Nb1 Pt2 S8 Zr1 in #12 by HSE06 hybrid DFT => computed Eg 0.00 eV
Mo4 W5 in #12, (001) biaxial strain, ε = -3% by r2SCAN meta-GGA => computed Eg 0.00 eV